Formula & Theory & Remark & log10 of an upper limit on the rate constant (cm³ molecule⁻¹ s⁻¹) at 100 °C in the high-pressure limit & log10 of an upper limit on the rate constant (cm³ molecule⁻¹ s⁻¹) at 200 °C in the high-pressure limit & log10 of an upper limit on the rate constant (cm³ molecule⁻¹ s⁻¹) at 300 °C in the high-pressure limit & log10 of an upper limit on the rate constant (cm³ molecule⁻¹ s⁻¹) at 400 °C in the high-pressure limit \\
\hline
the gas-phase protolysis AlCl3 + CH3CH(CH3)OH → Al(CH3CH(CH3)O)Cl2 + HCl & collision-limit rate theory on CCSD(T)//ωB97X-D3(BJ) & the same calculation in ωB97M-V missed its lab check on rates; no saddle was found, and the real rate may be far lower; the pair may be trapped as a complex & -12.4 & -12.1 & -11.9 & -11.7 \\